Calculated properties

According to HSE06, Mn on Ti's site in rutile TiO2 in P42/mnm (charge -1, spin 2, about D2h symmetry, nucleus: Mn with 6 O at 1.94 to 2.09 Å, part of the defect and with the most spin) (remark: transition-metal guests' couplings missed their lab check; the orbital term is left out, and may be large) has an isotropic ⁵⁵Mn hyperfine coupling a of -130 MHz and an axial ⁵⁵Mn hyperfine coupling b (A∥ = a + 2b) of 31.2 MHz.